{"formula": "Ca3GaAl2Sb", "sg": "Imm2", "xc": "DFT-PBE", "remark": "without LO-TO splitting", "highest Γ-point phonon frequency [cm^-1]": 378}